Calculated properties

At the r2SCAN meta-GGA level, the Σ3 (552)/(112) [1-10] asymmetric tilt GB in bcc Fe (remark: r2SCAN probably overstates its magnetism) shows a largest interstitial site radius, taken to the nearest atomic centre rather than the atom's surface of 1.84 Å. According to r2SCAN meta-GGA, the asymmetric (5 -1 2)/(2 -1 -1) GB with 42° misorientation in MnP-type RhSi (remark: a lower structure may exist) has a largest-hole radius (distance to nearest atomic nucleus) of 2.39 Å. At the r2SCAN meta-GGA level, the Σ51 (772)[1-10] symmetric tilt grain boundary in bcc Mo shows a largest interstitial site radius, taken to the nearest atomic centre rather than the atom's surface of 2.14 Å. According to r2SCAN meta-GGA, (10-11)/(10-11) symmetric tilt interface with common [1-210] axis between two grains of hcp Hf has a largest interstitial site radius, taken to the nearest atomic centre rather than the atom's surface of 2.23 Å. According to r2SCAN meta-GGA, the Σ17 (334)[1-10] symmetric tilt grain boundary in CsCl-type RhAl (remark: a lower structure may exist) has a largest interstitial site radius, taken to the nearest atomic centre rather than the atom's surface of 1.97 Å. At the r2SCAN meta-GGA level, the Σ13 (510)[001] symmetric tilt grain boundary in fluorite NiSi2 (remark: a lower structure may exist) shows a largest interstitial site radius, taken to the nearest atomic centre rather than the atom's surface of 2.58 Å. According to r2SCAN meta-GGA, the Σ5 (001) twist grain boundary in CsCl-type NiAl has a largest interstitial site radius, taken to the nearest atomic centre rather than the atom's surface of 1.88 Å. At the r2SCAN meta-GGA level, the Σ41 (443)[1-10] symmetric tilt grain boundary in diamond-cubic Si shows a largest interstitial site radius, taken to the nearest atomic centre rather than the atom's surface of 2.73 Å.